Relaxed structures from a DFT study of an adatom of Si on free-standing monolayer WSi2N4

They can include metastable forms and reference structures, such as a clean host or a free molecule. Learned potentials proposed many of the starting structures, and made any amorphous part.

A slab (N144Si73W36, charge +2), relaxed in r2SCAN+rVV10:
253
Lattice="17.354 0 0 -8.677 15.029 0 0 0 23" pbc="T T F"
N 1.45 0.837 7.247
N 15.904 0.837 7.247
N 8.677 13.354 7.247
N 4.343 0.836 7.267
N 7.232 0.837 7.279
N 10.122 0.837 7.279
N 13.012 0.836 7.267
N 0 3.348 7.252
N 2.895 3.343 7.267
N 5.787 3.341 7.28
N 8.677 3.341 7.283
N 11.567 3.341 7.28
N 14.459 3.343 7.267
N -1.448 5.849 7.267
N 1.448 5.849 7.267
N 4.341 5.844 7.279
N 7.232 5.844 7.283
N 10.122 5.844 7.283
N 13.013 5.844 7.279
N -2.893 8.349 7.272
N 2.893 8.349 7.272
N 5.786 8.348 7.279
N 8.677 8.347 7.28
N 11.568 8.348 7.279
N 0 8.351 7.269
N -4.336 10.851 7.267
N -1.445 10.854 7.269
N 1.445 10.854 7.269
N 4.336 10.851 7.267
N 7.23 10.85 7.267
N 10.124 10.85 7.267
N -5.778 13.355 7.252
N -2.888 13.358 7.267
N 0 13.36 7.272
N 2.888 13.358 7.267
N 5.778 13.355 7.252
Si 0 1.675 7.712
Si 2.896 1.672 7.735
Si 14.458 1.672 7.735
Si -1.448 4.18 7.737
Si 1.448 4.18 7.737
Si 0 6.683 7.746
Si -1.446 9.185 7.749
Si 1.446 9.185 7.749
Si -5.781 11.686 7.737
Si -2.89 11.688 7.746
Si 0 11.689 7.749
Si 2.89 11.688 7.746
Si 5.781 11.686 7.737
Si 8.677 11.685 7.735
Si -7.227 14.192 7.712
Si -4.334 14.193 7.737
Si 4.334 14.193 7.737
Si 7.227 14.192 7.712
Si 5.787 1.672 7.756
Si 8.677 1.672 7.76
Si 11.567 1.672 7.756
Si 4.341 4.176 7.756
Si 7.232 4.175 7.762
Si 10.122 4.175 7.762
Si 13.013 4.176 7.756
Si -2.894 6.681 7.751
Si 2.894 6.681 7.751
Si 5.787 6.679 7.76
Si 8.677 6.678 7.762
Si 11.567 6.679 7.76
Si -4.338 9.182 7.751
Si 4.338 9.182 7.751
Si 7.231 9.181 7.756
Si 10.123 9.181 7.756
Si -1.444 14.195 7.751
Si 1.444 14.195 7.751
N 0 1.68 9.455
N 2.898 1.673 9.483
N 5.781 1.674 9.5
N 8.677 1.673 9.502
N 11.573 1.674 9.5
N 14.456 1.673 9.483
N -1.45 4.177 9.481
N 1.45 4.177 9.481
N 4.34 4.17 9.5
N 7.231 4.175 9.504
N 10.124 4.175 9.504
N 13.014 4.17 9.5
N -2.895 6.679 9.493
N 0 6.68 9.488
N 2.895 6.679 9.493
N 5.787 6.678 9.502
N 8.677 6.68 9.504
N 11.567 6.678 9.502
N -4.34 9.183 9.493
N -1.447 9.184 9.49
N 1.447 9.184 9.49
N 4.34 9.183 9.493
N 7.236 9.185 9.5
N 10.118 9.185 9.5
N -5.784 11.685 9.481
N -2.892 11.689 9.488
N 0 11.69 9.49
N 2.892 11.689 9.488
N 5.784 11.685 9.481
N 8.677 11.683 9.483
N -7.222 14.189 9.455
N -4.334 14.196 9.481
N -1.446 14.196 9.493
N 1.446 14.196 9.493
N 4.334 14.196 9.481
N 7.223 14.189 9.455
W 0 0 10.674
W 2.898 0 10.717
W 5.786 0.001 10.741
W 8.677 0.001 10.746
W 11.568 0.001 10.741
W 14.456 0 10.717
W -1.449 2.51 10.717
W 1.449 2.51 10.717
W -2.893 5.011 10.741
W 0 5.011 10.733
W 2.893 5.011 10.741
W -4.339 7.514 10.746
W -1.446 7.515 10.74
W 1.446 7.515 10.74
W 4.339 7.514 10.746
W -5.785 10.018 10.741
W -2.892 10.019 10.74
W 0 10.019 10.74
W 2.892 10.019 10.74
W 5.785 10.018 10.741
W -7.228 12.519 10.718
W -4.337 12.524 10.733
W -1.446 12.524 10.74
W 1.446 12.524 10.74
W 4.337 12.524 10.733
W 7.228 12.519 10.718
W 4.335 2.503 10.754
W 7.23 2.505 10.753
W 10.124 2.505 10.753
W 13.019 2.503 10.754
W 5.784 5.009 10.753
W 8.677 5.01 10.755
W 11.57 5.009 10.753
W 7.232 7.516 10.753
W 10.123 7.516 10.753
W 8.677 10.024 10.754
N 0 1.649 11.931
N -7.249 14.205 11.932
N 7.249 14.205 11.932
N 2.854 1.648 12.015
N 14.5 1.648 12.015
N 5.778 1.665 12.003
N 8.677 1.668 12.001
N 11.576 1.665 12.003
N -1.444 4.168 11.985
N 1.444 4.168 11.985
N 4.331 4.172 12.003
N 7.229 4.174 12.005
N 10.125 4.174 12.005
N 13.023 4.172 12.003
N -2.891 6.678 11.994
N 0 6.676 11.988
N 2.891 6.678 11.994
N 5.783 6.681 12.001
N 8.677 6.682 12.005
N 11.571 6.681 12.001
N -4.339 9.187 11.994
N -1.446 9.184 11.99
N 1.446 9.184 11.99
N 4.339 9.187 11.994
N 7.23 9.193 12.003
N 10.124 9.193 12.003
N -5.789 11.695 11.985
N -2.895 11.691 11.988
N 0 11.69 11.99
N 2.895 11.691 11.988
N 5.789 11.695 11.984
N 8.677 11.733 12.015
N -4.345 14.195 11.984
N -1.448 14.193 11.994
N 1.448 14.193 11.994
N 4.345 14.195 11.984
Si 0 1.73 13.594
Si -7.181 14.164 13.596
Si 7.181 14.164 13.596
Si 2.922 1.687 13.74
Si 5.793 1.673 13.737
Si 8.677 1.671 13.738
Si 11.561 1.673 13.737
Si 14.432 1.687 13.74
Si -1.454 4.191 13.713
Si 1.454 4.191 13.713
Si 4.345 4.181 13.737
Si 7.233 4.176 13.742
Si 10.121 4.176 13.742
Si 13.009 4.181 13.737
Si -2.894 6.684 13.729
Si 0 6.685 13.723
Si 2.894 6.684 13.729
Si 5.785 6.679 13.738
Si 8.677 6.677 13.742
Si 11.569 6.679 13.738
Si -4.336 9.181 13.729
Si -1.445 9.185 13.726
Si 1.445 9.185 13.726
Si 4.336 9.181 13.729
Si 7.229 9.176 13.737
Si 10.125 9.176 13.737
Si -5.774 11.674 13.713
Si -2.887 11.686 13.723
Si 0 11.688 13.726
Si 2.887 11.686 13.723
Si 5.774 11.674 13.713
Si 8.677 11.655 13.74
Si -4.321 14.193 13.713
Si -1.442 14.193 13.729
Si 1.442 14.193 13.729
Si 4.321 14.193 13.713
N 4.33 0.828 14.231
N 7.229 0.832 14.223
N 10.125 0.832 14.223
N 13.024 0.828 14.231
N 0 3.329 14.196
N 2.883 3.336 14.231
N 5.781 3.338 14.228
N 8.677 3.338 14.227
N 11.573 3.338 14.228
N 14.471 3.336 14.231
N -1.444 5.843 14.214
N 1.445 5.843 14.214
N 4.336 5.845 14.223
N 7.23 5.845 14.227
N 10.124 5.845 14.227
N 13.018 5.845 14.223
N 0 8.349 14.212
N -2.891 8.35 14.216
N 2.891 8.35 14.216
N 5.783 8.352 14.223
N 8.677 8.353 14.228
N 11.571 8.352 14.223
N -4.339 10.856 14.214
N -1.446 10.855 14.212
N 1.446 10.855 14.212
N 4.339 10.856 14.214
N 7.229 10.865 14.231
N 10.125 10.865 14.231
N -5.794 13.364 14.195
N -2.894 13.358 14.214
N 0 13.358 14.216
N 2.894 13.358 14.214
N 5.794 13.365 14.195
N 1.36 0.786 14.268
N 15.994 0.786 14.268
N 8.677 13.458 14.268
Si 0.001 0.006 15.753

A slab (N144Si73W36, net moment 2 μB), relaxed in r2SCAN+rVV10:
253
Lattice="17.354 0 0 -8.677 15.029 0 0 0 23" pbc="T T F"
N 1.445 0.835 6.933
N 4.338 0.835 6.931
N 7.231 0.835 6.929
N 10.124 0.835 6.931
N 13.016 0.835 6.933
N 15.908 0.835 6.935
N 0 3.339 6.933
N 2.892 3.34 6.93
N 5.785 3.34 6.929
N 8.677 3.34 6.929
N 11.57 3.34 6.93
N 14.462 3.339 6.933
N -1.446 5.844 6.931
N 1.446 5.844 6.931
N 4.338 5.844 6.929
N 7.231 5.845 6.929
N 10.123 5.844 6.929
N 13.016 5.844 6.931
N -2.892 8.349 6.93
N 0 8.349 6.93
N 2.892 8.349 6.929
N 5.785 8.35 6.929
N 8.677 8.35 6.929
N 11.569 8.349 6.929
N -4.339 10.854 6.93
N -1.446 10.854 6.93
N 1.447 10.854 6.93
N 4.339 10.855 6.931
N 7.231 10.855 6.93
N 10.123 10.855 6.931
N -5.785 13.359 6.931
N -2.893 13.359 6.93
N 0 13.359 6.93
N 2.893 13.359 6.931
N 5.785 13.36 6.933
N 8.676 13.36 6.933
Si 0 1.67 7.427
Si 2.892 1.67 7.424
Si 5.785 1.67 7.423
Si 8.677 1.67 7.423
Si 11.57 1.67 7.424
Si 14.462 1.67 7.427
Si -1.446 4.174 7.425
Si 1.446 4.174 7.424
Si 4.339 4.175 7.422
Si 7.231 4.175 7.422
Si 10.123 4.175 7.422
Si 13.016 4.174 7.424
Si -2.892 6.679 7.423
Si 0 6.679 7.423
Si 2.892 6.679 7.423
Si 5.785 6.679 7.422
Si 8.677 6.679 7.422
Si 11.569 6.679 7.423
Si -4.338 9.184 7.423
Si -1.446 9.184 7.423
Si 1.446 9.184 7.423
Si 4.339 9.184 7.423
Si 7.231 9.184 7.422
Si 10.123 9.184 7.423
Si -5.785 11.689 7.423
Si -2.892 11.689 7.423
Si 0 11.689 7.423
Si 2.893 11.689 7.423
Si 5.785 11.689 7.424
Si 8.677 11.689 7.424
Si -7.231 14.194 7.425
Si -4.339 14.194 7.423
Si -1.446 14.194 7.423
Si 1.446 14.194 7.423
Si 4.339 14.194 7.425
Si 7.231 14.194 7.427
N 0 1.67 9.163
N 2.891 1.671 9.159
N 5.785 1.67 9.156
N 8.677 1.67 9.156
N 11.571 1.671 9.159
N 14.462 1.67 9.162
N -1.446 4.173 9.159
N 1.446 4.173 9.159
N 4.339 4.175 9.156
N 7.231 4.175 9.156
N 10.123 4.175 9.156
N 13.016 4.173 9.159
N -2.892 6.679 9.157
N 0 6.679 9.157
N 2.892 6.679 9.157
N 5.785 6.679 9.156
N 8.677 6.679 9.156
N 11.569 6.679 9.157
N -4.338 9.184 9.157
N -1.446 9.184 9.157
N 1.446 9.184 9.157
N 4.339 9.184 9.157
N 7.231 9.184 9.156
N 10.123 9.184 9.156
N -5.785 11.689 9.157
N -2.892 11.689 9.157
N 0 11.689 9.157
N 2.893 11.689 9.157
N 5.786 11.69 9.159
N 8.676 11.69 9.159
N -7.232 14.195 9.159
N -4.339 14.194 9.157
N -1.446 14.194 9.157
N 1.446 14.194 9.157
N 4.34 14.195 9.159
N 7.231 14.195 9.162
W 0.001 0 10.412
W 2.893 0 10.408
W 5.785 0 10.408
W 8.677 0 10.408
W 11.569 0 10.408
W 14.461 0 10.412
W -1.446 2.505 10.412
W 1.446 2.505 10.412
W 4.339 2.505 10.407
W 7.231 2.505 10.407
W 10.123 2.505 10.407
W 13.016 2.505 10.412
W -2.893 5.01 10.408
W 0.001 5.01 10.408
W 2.893 5.01 10.407
W 5.785 5.01 10.407
W 8.677 5.01 10.407
W 11.569 5.01 10.407
W -4.339 7.515 10.408
W -1.446 7.514 10.408
W 1.446 7.515 10.408
W 4.339 7.514 10.407
W 7.231 7.514 10.407
W 10.123 7.514 10.407
W -5.785 10.019 10.408
W -2.892 10.019 10.408
W 0 10.019 10.408
W 2.892 10.019 10.408
W 5.785 10.019 10.407
W 8.677 10.019 10.407
W -7.231 12.524 10.408
W -4.338 12.524 10.408
W -1.446 12.524 10.408
W 1.446 12.524 10.408
W 4.339 12.523 10.408
W 7.231 12.524 10.412
N -0.006 1.666 11.669
N 2.895 1.67 11.659
N 5.785 1.67 11.658
N 8.677 1.67 11.658
N 11.567 1.67 11.659
N 14.468 1.666 11.668
N -1.446 4.177 11.659
N 1.448 4.177 11.659
N 4.339 4.175 11.658
N 7.231 4.175 11.657
N 10.122 4.175 11.658
N 13.014 4.177 11.659
N -2.893 6.68 11.659
N 0.001 6.68 11.659
N 2.893 6.68 11.658
N 5.785 6.679 11.657
N 8.677 6.679 11.657
N 11.569 6.68 11.658
N -4.339 9.184 11.658
N -1.446 9.184 11.658
N 1.446 9.184 11.658
N 4.339 9.184 11.658
N 7.231 9.183 11.658
N 10.123 9.184 11.658
N -5.784 11.689 11.659
N -2.892 11.689 11.658
N 0 11.689 11.658
N 2.892 11.689 11.659
N 5.784 11.686 11.659
N 8.678 11.686 11.659
N -7.229 14.193 11.659
N -4.338 14.194 11.659
N -1.446 14.194 11.658
N 1.446 14.194 11.659
N 4.337 14.193 11.659
N 7.231 14.201 11.668
Si 0.026 1.685 13.398
Si 2.9 1.671 13.393
Si 5.786 1.67 13.392
Si 8.675 1.67 13.392
Si 11.562 1.671 13.393
Si 14.435 1.685 13.398
Si -1.446 4.18 13.392
Si 1.451 4.18 13.393
Si 4.34 4.176 13.392
Si 7.231 4.175 13.392
Si 10.122 4.176 13.392
Si 13.011 4.18 13.393
Si -2.893 6.681 13.393
Si 0 6.681 13.393
Si 2.894 6.681 13.392
Si 5.785 6.679 13.392
Si 8.677 6.679 13.392
Si 11.568 6.681 13.392
Si -4.338 9.184 13.393
Si -1.446 9.185 13.393
Si 1.446 9.184 13.393
Si 4.338 9.183 13.392
Si 7.231 9.183 13.392
Si 10.124 9.183 13.392
Si -5.783 11.688 13.393
Si -2.892 11.689 13.393
Si 0 11.689 13.393
Si 2.891 11.688 13.393
Si 5.782 11.682 13.393
Si 8.68 11.682 13.393
Si -7.226 14.191 13.392
Si -4.337 14.193 13.393
Si -1.446 14.194 13.393
Si 1.445 14.193 13.393
Si 4.334 14.191 13.392
Si 7.231 14.163 13.397
N 1.455 0.833 13.88
N 4.342 0.834 13.886
N 7.231 0.835 13.885
N 10.12 0.834 13.886
N 13.006 0.833 13.88
N 15.908 0.835 13.92
N 0.003 3.349 13.88
N 2.894 3.341 13.884
N 5.786 3.34 13.884
N 8.676 3.34 13.884
N 11.568 3.341 13.884
N 14.459 3.349 13.88
N -1.446 5.847 13.885
N 1.448 5.848 13.886
N 4.339 5.845 13.884
N 7.231 5.845 13.884
N 10.123 5.845 13.884
N 13.014 5.848 13.886
N 2.892 8.349 13.885
N 5.785 8.349 13.884
N 8.677 8.349 13.884
N 11.57 8.349 13.885
N -2.892 8.35 13.885
N 0 8.35 13.885
N -4.337 10.854 13.885
N -1.446 10.854 13.885
N 1.445 10.854 13.885
N 4.336 10.851 13.886
N 7.231 10.852 13.884
N 10.126 10.851 13.886
N -5.782 13.358 13.885
N -2.891 13.358 13.885
N -0.001 13.358 13.885
N 2.89 13.358 13.885
N 5.778 13.352 13.88
N 8.683 13.352 13.88
Si 15.904 0.832 16.071

A slab (N144Si73W36, charge +1, net moment 1 μB), relaxed in r2SCAN+rVV10:
253
Lattice="17.354 0 0 -8.677 15.029 0 0 0 23" pbc="T T F"
N 1.448 0.835 7.025
N 4.34 0.835 7.03
N 7.231 0.836 7.032
N 10.123 0.836 7.032
N 13.015 0.835 7.026
N 15.908 0.835 7.024
N 0.001 3.341 7.024
N 2.894 3.34 7.029
N 5.786 3.34 7.032
N 8.678 3.34 7.033
N 11.569 3.34 7.031
N 14.461 3.341 7.026
N -1.446 5.846 7.027
N 1.447 5.845 7.029
N 4.339 5.845 7.031
N 7.232 5.844 7.032
N 10.123 5.844 7.033
N 13.015 5.844 7.032
N -2.892 8.35 7.03
N 0 8.35 7.029
N 2.893 8.349 7.03
N 5.785 8.349 7.031
N 8.677 8.349 7.032
N 11.569 8.349 7.032
N -4.338 10.854 7.03
N -1.446 10.854 7.03
N 1.446 10.854 7.029
N 4.339 10.854 7.029
N 7.231 10.853 7.029
N 10.124 10.854 7.03
N -5.783 13.358 7.027
N -2.892 13.359 7.03
N 0 13.359 7.03
N 2.891 13.359 7.027
N 5.784 13.358 7.025
N 8.678 13.358 7.025
Si 0.001 1.671 7.505
Si 2.894 1.671 7.512
Si 5.786 1.671 7.517
Si 8.677 1.671 7.518
Si 11.569 1.671 7.515
Si 14.461 1.671 7.507
Si -1.446 4.177 7.508
Si 1.448 4.176 7.512
Si 4.34 4.175 7.517
Si 7.232 4.175 7.518
Si 10.123 4.175 7.518
Si 13.015 4.175 7.515
Si -2.892 6.681 7.515
Si 0.001 6.681 7.514
Si 2.893 6.68 7.516
Si 5.786 6.679 7.518
Si 8.677 6.679 7.518
Si 11.569 6.679 7.518
Si -4.338 9.184 7.516
Si -1.446 9.185 7.516
Si 1.446 9.184 7.515
Si 4.339 9.184 7.516
Si 7.231 9.183 7.517
Si 10.123 9.183 7.517
Si -5.784 11.688 7.514
Si -2.892 11.689 7.516
Si 0 11.689 7.516
Si 2.892 11.689 7.514
Si 5.785 11.688 7.512
Si 8.678 11.688 7.512
Si -7.229 14.193 7.507
Si -4.337 14.194 7.514
Si -1.446 14.194 7.517
Si 1.446 14.194 7.515
Si 4.337 14.193 7.508
Si 7.231 14.193 7.505
N 0.002 1.672 9.244
N 14.461 1.671 9.247
N -1.446 4.176 9.247
N -7.23 14.194 9.247
N 4.338 14.194 9.248
N 7.231 14.192 9.244
N 2.892 1.672 9.252
N 5.784 1.671 9.256
N 8.678 1.671 9.256
N 11.572 1.672 9.255
N 1.448 4.174 9.251
N 4.339 4.174 9.255
N 7.232 4.175 9.256
N 10.125 4.174 9.257
N 13.015 4.172 9.254
N -2.893 6.679 9.253
N 0 6.679 9.252
N 2.893 6.679 9.254
N 5.786 6.679 9.255
N 8.678 6.679 9.256
N 11.569 6.678 9.256
N -4.339 9.184 9.254
N -1.446 9.184 9.253
N 1.447 9.184 9.253
N 4.34 9.184 9.254
N 7.232 9.184 9.255
N 10.122 9.184 9.255
N -5.785 11.689 9.252
N -2.893 11.69 9.253
N 0 11.69 9.253
N 2.893 11.689 9.252
N 5.787 11.689 9.251
N 8.676 11.689 9.252
N -4.338 14.195 9.253
N -1.446 14.195 9.254
N 1.446 14.195 9.253
W 0.002 -0.001 10.488
W 2.893 0.001 10.5
W 5.785 0 10.504
W 8.677 0 10.504
W 11.569 0 10.501
W -1.445 2.508 10.49
W 1.448 2.506 10.5
W 4.339 2.505 10.506
W 7.231 2.505 10.506
W 10.124 2.505 10.507
W 13.016 2.505 10.505
W -2.893 5.011 10.501
W 0.001 5.011 10.5
W 2.894 5.01 10.503
W 5.785 5.01 10.506
W 8.678 5.009 10.507
W 11.57 5.009 10.507
W -4.339 7.515 10.504
W -1.446 7.515 10.502
W 1.447 7.515 10.503
W 4.339 7.514 10.504
W 7.231 7.514 10.506
W 10.123 7.514 10.506
W -5.785 10.019 10.504
W -2.892 10.02 10.503
W 0 10.019 10.503
W 2.893 10.019 10.503
W 5.785 10.018 10.503
W 8.677 10.019 10.505
W -7.231 12.523 10.5
W -4.338 12.524 10.503
W -1.446 12.524 10.503
W 1.446 12.524 10.503
W 4.338 12.523 10.5
W 7.231 12.523 10.5
W 5.783 15.027 10.49
N -0.016 1.66 11.745
N -1.447 4.171 11.749
N -7.235 14.197 11.747
N 4.341 14.197 11.749
N 7.232 14.213 11.746
N 2.887 1.667 11.758
N 5.784 1.669 11.757
N 8.678 1.669 11.757
N 11.573 1.667 11.758
N 14.486 1.656 11.753
N 1.446 4.175 11.753
N 4.338 4.174 11.756
N 7.231 4.174 11.757
N 10.125 4.174 11.758
N 13.02 4.173 11.758
N -2.892 6.679 11.754
N 0 6.678 11.753
N 2.892 6.679 11.755
N 5.785 6.68 11.756
N 8.678 6.68 11.757
N 11.571 6.679 11.757
N -4.338 9.185 11.755
N -1.446 9.184 11.753
N 1.446 9.184 11.754
N 4.339 9.185 11.754
N 7.231 9.185 11.756
N 10.123 9.186 11.756
N -5.786 11.691 11.754
N -2.893 11.69 11.754
N 0 11.689 11.753
N 2.894 11.69 11.753
N 5.785 11.69 11.753
N 8.677 11.695 11.757
N -4.341 14.195 11.754
N -1.446 14.194 11.755
N 1.448 14.194 11.754
Si 0.049 1.711 13.443
Si 7.221 14.132 13.444
Si 2.907 1.676 13.49
Si 5.788 1.671 13.491
Si 8.674 1.671 13.491
Si 11.556 1.673 13.49
Si 14.414 1.698 13.451
Si -1.445 4.188 13.476
Si 1.458 4.189 13.485
Si 4.344 4.178 13.491
Si 7.231 4.176 13.492
Si 10.12 4.177 13.492
Si 13.007 4.185 13.49
Si -2.893 6.685 13.488
Si 0.001 6.685 13.487
Si 2.895 6.683 13.489
Si 5.786 6.679 13.491
Si 8.677 6.679 13.492
Si 11.568 6.682 13.491
Si -4.338 9.185 13.489
Si -1.446 9.186 13.488
Si 1.446 9.185 13.488
Si 4.337 9.18 13.489
Si 7.231 9.179 13.491
Si 10.124 9.181 13.491
Si -5.782 11.687 13.487
Si -2.892 11.689 13.488
Si -0.001 11.689 13.488
Si 2.889 11.686 13.487
Si 5.778 11.672 13.485
Si 8.68 11.674 13.489
Si -7.222 14.189 13.47
Si -4.335 14.194 13.487
Si -1.447 14.194 13.489
Si 1.442 14.193 13.488
Si 4.328 14.187 13.476
N 1.438 0.835 13.986
N 4.339 0.834 13.983
N 7.231 0.834 13.981
N 10.122 0.833 13.983
N 13.02 0.834 13.986
N 0.002 3.348 13.973
N 2.893 3.341 13.982
N 5.785 3.34 13.982
N 8.677 3.339 13.983
N 11.57 3.339 13.985
N 14.465 3.337 13.987
N -1.446 5.845 13.978
N 1.447 5.849 13.981
N 4.339 5.846 13.981
N 7.231 5.845 13.982
N 10.124 5.845 13.983
N 13.017 5.847 13.983
N 5.784 8.349 13.981
N 8.678 8.349 13.982
N -2.892 8.351 13.979
N -0.001 8.35 13.979
N 2.891 8.35 13.98
N 11.57 8.35 13.981
N -4.339 10.856 13.979
N -1.447 10.855 13.978
N 1.445 10.855 13.979
N 4.335 10.852 13.981
N 7.23 10.854 13.982
N 10.125 10.854 13.983
N -5.788 13.361 13.978
N -2.893 13.359 13.979
N -0.001 13.359 13.979
N 2.893 13.36 13.978
N 5.779 13.354 13.974
N 8.674 13.365 13.985
N 15.919 0.829 14.061
Si 16.137 0.702 15.976

A slab (N144Si73W36, charge +1, net moment 1 μB), relaxed in HSE06:
253
Lattice="17.3367 0 0 -8.6683 15.014 0 0 0 23" pbc="T T F"
N 1.446 0.834 7.03
N 4.335 0.834 7.035
N 7.224 0.835 7.037
N 10.113 0.835 7.036
N 13.001 0.834 7.032
N 15.892 0.834 7.029
N 0.001 3.338 7.03
N 2.89 3.337 7.034
N 5.78 3.337 7.037
N 8.669 3.337 7.037
N 11.557 3.337 7.036
N 14.447 3.337 7.031
N -1.445 5.84 7.032
N 1.445 5.839 7.034
N 4.335 5.839 7.036
N 7.224 5.838 7.037
N 10.113 5.838 7.037
N 13.002 5.838 7.036
N -2.89 8.341 7.034
N 0 8.342 7.034
N 2.89 8.341 7.035
N 5.779 8.341 7.036
N 8.668 8.34 7.037
N 11.557 8.34 7.037
N -4.334 10.843 7.034
N -1.445 10.843 7.034
N 1.444 10.843 7.034
N 4.334 10.843 7.034
N 7.224 10.842 7.034
N 10.113 10.843 7.035
N -5.777 13.345 7.032
N -2.889 13.346 7.034
N 0 13.346 7.034
N 2.888 13.345 7.032
N 5.778 13.345 7.03
N 8.669 13.345 7.03
Si 0.001 1.669 7.51
Si 2.891 1.669 7.518
Si 5.78 1.669 7.522
Si 8.668 1.669 7.523
Si 11.557 1.669 7.52
Si 14.446 1.669 7.512
Si -1.445 4.172 7.513
Si 1.446 4.172 7.517
Si 4.335 4.171 7.522
Si 7.224 4.171 7.523
Si 10.113 4.171 7.523
Si 13.002 4.171 7.52
Si -2.89 6.674 7.52
Si 0 6.674 7.519
Si 2.89 6.673 7.521
Si 5.78 6.672 7.523
Si 8.668 6.672 7.523
Si 11.557 6.673 7.523
Si -4.334 9.175 7.521
Si -1.445 9.176 7.52
Si 1.445 9.175 7.52
Si 4.334 9.174 7.521
Si 7.224 9.174 7.522
Si 10.113 9.174 7.522
Si -5.778 11.677 7.519
Si -2.889 11.677 7.52
Si 0 11.677 7.52
Si 2.889 11.677 7.519
Si 5.779 11.676 7.517
Si 8.669 11.676 7.518
Si -7.222 14.179 7.513
Si -4.333 14.18 7.519
Si -1.445 14.18 7.521
Si 1.444 14.18 7.52
Si 4.333 14.179 7.514
Si 7.223 14.178 7.51
N 0.002 1.67 9.25
N 7.223 14.178 9.25
N 2.889 1.67 9.257
N 5.778 1.669 9.26
N 8.669 1.669 9.26
N 11.56 1.67 9.259
N 14.446 1.669 9.252
N -1.445 4.172 9.252
N 1.446 4.17 9.256
N 4.334 4.17 9.26
N 7.224 4.17 9.261
N 10.114 4.17 9.261
N 13.002 4.168 9.259
N -2.89 6.672 9.257
N 0 6.673 9.257
N 2.89 6.672 9.258
N 5.78 6.672 9.26
N 8.669 6.672 9.261
N 11.557 6.672 9.26
N -4.335 9.175 9.258
N -1.445 9.175 9.257
N 1.445 9.175 9.258
N 4.335 9.175 9.258
N 7.224 9.175 9.26
N 10.112 9.175 9.26
N -5.779 11.677 9.257
N -2.89 11.678 9.257
N 0 11.678 9.257
N 2.89 11.677 9.257
N 5.78 11.677 9.256
N 8.667 11.677 9.257
N -7.222 14.179 9.251
N -4.334 14.181 9.257
N -1.445 14.181 9.258
N 1.445 14.181 9.257
N 4.333 14.179 9.252
W 0.002 -0.001 10.484
W 2.89 0 10.496
W 5.779 0 10.5
W 8.668 0 10.5
W 11.557 0 10.497
W -1.444 2.505 10.486
W 1.446 2.503 10.497
W 4.334 2.502 10.502
W 7.224 2.502 10.502
W 10.114 2.502 10.502
W 13.003 2.502 10.501
W -2.89 5.005 10.497
W 0.001 5.006 10.496
W 2.89 5.005 10.5
W 5.779 5.004 10.502
W 8.669 5.004 10.503
W 11.558 5.004 10.502
W -4.334 7.507 10.5
W -1.445 7.507 10.498
W 1.445 7.507 10.499
W 4.335 7.507 10.5
W 7.224 7.507 10.502
W 10.113 7.507 10.502
W -5.779 10.009 10.5
W -2.89 10.009 10.499
W 0 10.009 10.499
W 2.889 10.009 10.499
W 5.779 10.008 10.5
W 8.668 10.009 10.501
W -7.224 12.511 10.496
W -4.334 12.512 10.498
W -1.445 12.512 10.499
W 1.444 12.511 10.498
W 4.334 12.511 10.496
W 7.223 12.51 10.497
W 5.777 15.012 10.487
N -0.017 1.658 11.734
N 2.884 1.665 11.745
N 5.778 1.667 11.744
N 8.669 1.667 11.744
N 11.561 1.665 11.745
N 14.471 1.655 11.741
N -1.446 4.167 11.736
N 1.443 4.17 11.741
N 4.333 4.17 11.744
N 7.224 4.17 11.745
N 10.115 4.17 11.745
N 13.007 4.169 11.745
N -2.889 6.672 11.741
N 0 6.672 11.741
N 2.889 6.673 11.742
N 5.779 6.673 11.744
N 8.669 6.673 11.745
N 11.559 6.673 11.744
N -4.334 9.176 11.742
N -1.445 9.175 11.741
N 1.445 9.175 11.741
N 4.334 9.176 11.742
N 7.224 9.176 11.744
N 10.113 9.177 11.744
N -5.78 11.679 11.741
N -2.89 11.678 11.741
N 0 11.678 11.741
N 2.89 11.678 11.741
N 5.779 11.679 11.741
N 8.669 11.683 11.745
N -7.229 14.183 11.735
N -4.336 14.18 11.741
N -1.445 14.18 11.742
N 1.446 14.18 11.741
N 4.337 14.182 11.736
N 7.224 14.199 11.734
Si 0.049 1.708 13.432
Si 14.399 1.696 13.439
Si 7.214 14.118 13.432
Si 2.904 1.673 13.476
Si 5.782 1.669 13.478
Si 8.665 1.669 13.478
Si 11.545 1.671 13.476
Si -1.444 4.184 13.463
Si 1.456 4.185 13.472
Si 4.339 4.174 13.478
Si 7.224 4.171 13.479
Si 10.109 4.173 13.479
Si 12.993 4.181 13.476
Si -2.891 6.678 13.474
Si 0.001 6.678 13.474
Si 2.892 6.676 13.476
Si 5.78 6.672 13.478
Si 8.668 6.672 13.479
Si 11.556 6.675 13.478
Si -4.334 9.176 13.476
Si -1.445 9.177 13.475
Si 1.444 9.176 13.475
Si 4.333 9.171 13.476
Si 7.223 9.17 13.477
Si 10.114 9.172 13.477
Si -5.777 11.675 13.474
Si -2.889 11.677 13.475
Si -0.002 11.677 13.475
Si 2.885 11.674 13.474
Si 5.772 11.66 13.472
Si 8.671 11.662 13.476
Si -7.215 14.175 13.457
Si -4.331 14.179 13.474
Si -1.445 14.179 13.476
Si 1.44 14.178 13.474
Si 4.323 14.173 13.462
N 1.437 0.834 13.973
N 4.335 0.833 13.97
N 7.223 0.833 13.968
N 10.112 0.832 13.97
N 13.007 0.833 13.973
N 0.001 3.344 13.961
N 2.889 3.338 13.97
N 5.779 3.336 13.969
N 8.668 3.336 13.97
N 11.559 3.336 13.972
N 14.45 3.334 13.974
N -1.445 5.839 13.965
N 1.445 5.843 13.968
N 4.334 5.84 13.968
N 7.224 5.839 13.969
N 10.114 5.839 13.97
N 13.003 5.841 13.97
N -2.889 8.342 13.966
N -0.001 8.342 13.966
N 2.888 8.342 13.967
N 5.778 8.341 13.968
N 8.669 8.341 13.969
N 11.558 8.342 13.968
N -4.335 10.845 13.966
N -1.446 10.844 13.966
N 1.443 10.844 13.966
N 4.331 10.841 13.968
N 7.222 10.843 13.969
N 10.114 10.843 13.97
N -5.782 13.348 13.965
N -2.891 13.346 13.966
N -0.001 13.345 13.966
N 2.889 13.346 13.965
N 5.773 13.341 13.961
N 8.666 13.352 13.973
N 15.903 0.828 14.053
Si 16.121 0.704 15.971
